Cu(hfac)(vtms) adsorbed on Al-terminated θ-CuAl2(001) precovered with 13.7 H per nm², 1.83 nm² cell, hfac: hexafluoroacetylacetonate, vtms: vinyltrimethylsilane, SiC5H12 | rev-vdW-DF2 (remark: the surface itself rearranges; the layer rearranges into a higher form than its reference, and a lower one may exist; it may split as it lands; may include a further rebuilding of the surface) | net Bader charge on the adsorbate: -2.44 e | work function change on adsorption: -0.46 eV | highest harmonic wavenumber of the adsorbate: 3103 cm-1
CH2N(CH2)CH2CH2N adsorbate on Ni2Al3(10-11), Al-terminated | rev-vdW-DF2 | net Bader charge on the adsorbate: -3.25 e | work function change on adsorption (one adsorbate per 1.21 nm²): -0.55 eV | highest harmonic wavenumber of the adsorbate: 2983 cm-1
AlCl3 on the Al/Rh-terminated (110) surface of RhAl at an initial F coverage of 11.9 atoms nm⁻², periodic surface cell of 1.01 square nanometres | rev-vdW-DF2 (remark: the surface itself rearranges; the layer rearranges into a lower form than its reference; an adsorbed state may be short-lived; it may split as it lands; may include a further rebuilding of the surface) | net Bader charge on the adsorbate: 0.29 e | work function change on adsorption: -0.10 eV | highest harmonic wavenumber of the adsorbate: 550 cm-1
adsorbed CH2CH2OH on Ru(0001) bearing 0.6 preadsorbed 4-isopropyltoluene (p-cymene) molecules per nm², 1.59 nm² cell, cymene: p-cymene | rev-vdW-DF2 | net Bader charge on the adsorbate: -0.27 e | work function change on adsorption: -0.29 eV | highest harmonic wavenumber of the adsorbate: 3515 cm-1